Formula & Space group & Case & Theory & Shortest distance from Bi to another atom [Å] \\
\hline
β-BiI & C2/m & started as C2/m (form 1) & PBE+D3(BJ) & 3.041 \\
AgBiO2 & C2/m & - & DFT (LDA) & 2.164 \\
bismuth-II & - & - & DFT-PBEsol & 3.228 \\